First-principles data

Calculations on K<sub>4</sub>AcPu<sub>3</sub>O<sub>12</sub> [No. 12] with r2SCAN+U yield a magnetization of 0.25 T.